Simulation summary

We ran PET-OMat-S (machine-learned potential) on Mo3Si4C7 in R3m, rhombohedral and found that its c44 is 53.75 GPa and its isotropic Poisson ratio (VRH) is 0.325. When YAgSe2 in P212121 is calculated with PBEsol, the calculated widest band gap in the vicinity of the Fermi level is 1.025 eV and the calculated energy separation between the highest filled and lowest empty states is 1.025 eV. When Ti2CrMnO8 in Cm, monoclinic is calculated with r2SCAN, the total magnetic moment per atom is 0.42 μB per atom. When TiN (Fm-3m) is measured, the band gap is 0 eV (rock-salt (B1), a metal, no gap). We ran vdW-DF-cx on rock-salt TiN in Fm-3m, cubic and found that its calculated band gap is 0.00 eV. When a neutral S vacancy (4-fold site) in Sc2HfS4 in Cmmm (28-atom cell, from the pure elements) is calculated with HSE06 (remark: doubtful: it includes the strain energy of another functional's geometry), the defect formation enthalpy ΔHf is 4.23 eV. We ran r2SCAN on a neutral Te-on-Se antisite in Sc6PTe3Se2 in C2/m, monoclinic (cell size N_atoms = 36) and found that its density of states within about 0.4 eV of the Fermi energy is 0.449 states/eV per atom. We ran LDA on a substitutional Br impurity at the Te site in WMo3Se6Te2 in Pmm2, orthorhombic (on 1 of 4 sublattice sites) and found that its calculated widest band gap in the vicinity of the Fermi level is 0.602 eV and its calculated energy separation between the highest filled and lowest empty states is 0.000 eV. We ran HSE06 on the (100) surface of Ag2SiS3 in Cmc21 (5.7 Å film) and found that its mean nearest-neighbour distance is 2.234 Å, its extent of the slab's atomic coordinates along the surface normal is 3.682 Å and its minimum interatomic distance is 2.091 Å. We ran EAM (force field) on TaMo2 in P4/mmm and found that its volume per atom is 16.3 A^3/atom. We ran MACE-MPA-0 (machine-learned potential) on NbAu5 in P2/m, monoclinic (remark: doubtful: it relaxed to a cell whose proportions differ from the given one's by over 8%) and found that its Voigt–Reuss–Hill shear modulus is 29.13 GPa, its modulus of elasticity (Hill average) is 81.86 GPa, its isotropic Poisson ratio (VRH) is 0.405, its isotropic aggregate VP is 3.330 km s⁻¹, its shear sound speed (polycrystalline) is 1.330 km s⁻¹ and its θD from the mean sound velocity is 170.8 K. We ran TASK on the (11-20) surface of TaCo2NiSi5 in P3m1 (5.7 Å film) and found that its vacuum work function is 4.54 eV. When La3Pt4Zn2Cd2 in Imm2, orthorhombic is calculated with PBEsol, the volume per atom is 21.1 A^3/atom. We ran LDA on WRh3 in P63/mmc, hexagonal and found that its density of states within about 0.4 eV of the Fermi energy is 0.718 states/eV per atom. When ordered Mg0.8Zn0.2Se (100) in I-4m2, tetragonal (thickness t = 4.1 Å) is calculated with r2SCAN, the calculated band gap is 3.31 eV. When Hf5AlPb2 (101) in I4/mcm, tetragonal (thickness t = 7.4 Å) is calculated with HSE06, the density of states within about 0.2 eV of the Fermi energy is 0.465 states/eV per atom. When Na3Bi3ZrS8 in R-3m is calculated with MACE-MPA-0 (machine-learned potential), the volume per atom is 25.4 A^3/atom. We ran PET-OMAD-S (machine-learned potential) on In8GaBi2 (001) in Immm, orthorhombic (thickness t = 8.1 Å) and found that its surface formation energy is 0.44 J m⁻². We ran HSE06 on Zn substituting for Mn in V6MnIn in Pm-3 (1 in 4) and found that its energy of substitution is -1.91 eV. When RbKNaCuF6 in F-43m, cubic is calculated with r2SCAN, the largest atomic spin magnetic moment is 1.159 μB and the mixing energy relative to K2NaCuF6 and Rb2NaCuF6 in the Fm-3m structure is 2.059 meV atom⁻¹. When a neutral vacancy on the Cr sublattice in KFeCr2O8 in C2/m, monoclinic (cell size N_atoms = 36) is calculated with PBEsol (remark: not the ground state), the cell spin magnetic moment is 13 μB and the largest atomic spin magnetic moment is 3.652 μB. When AgCd2AlS4 in Ama2, orthorhombic is calculated with PBEsol, the average electron effective mass is 0.16 m_e. We ran HSE06 on Sr2LaSc3Sn2O12 in R3 and found that its formation energy from the elements is -2.99 eV/atom. When a neutral Y vacancy in YGaSe2 in R-3m (28-atom cell, from the pure elements) is calculated with SevenNet-l3i5 (machine-learned potential), the defect formation enthalpy ΔHf is 4.55 eV. We ran HSE03 on MgNb2Ir3 in P4/mmm and found that its calculated band gap is 0.00 eV. We ran GAM on Au2Al in Fmmm and found that its density of states within about 0.4 eV of the Fermi energy is 0.242 states/eV per atom. When Ca4PbTe5 (100) in I4/mmm, tetragonal (thickness t = 9.0 Å) is calculated with LDA, the EA is 3.32 eV. We ran LDA on a 2D sheet of Hf2SnS4Se2 in Cm, monoclinic (2-layer stack) and found that its average electron effective mass is 0.48 m_e. We ran r2SCAN+D3(BJ) on a neutral vacancy on the S sublattice (site 2 of 5) in Ti2Sn3S10 in P-3m1, trigonal (cell size N_atoms = 45) and found that its mean radial displacement of the defect's first coordination shell (positive outward) is 0.006 Å and its maximum host-atom displacement is 0.684 Å. We ran PBEsol on BaCaO2 in P4/mmm and found that its volume per atom is 17.6 A^3/atom. We ran r2SCAN on a neutral Pd vacancy in kotulskite (PdTe) in P63/mmc (32-atom cell) and found that its mean radial displacement of the defect's first coordination shell (positive outward) is -0.011 Å and its maximum host-atom displacement is 0.113 Å. We ran rev-vdW-DF2 on the (001) surface of SrZnGa2 in Cmcm (10.1 Å film) and found that its density of states within about 0.2 eV of the Fermi energy is 0.697 states/eV per atom. When LaCdGa2Al4 in P4/mmm is calculated with PBEsol, the formation energy from the elements is -0.21 eV/atom.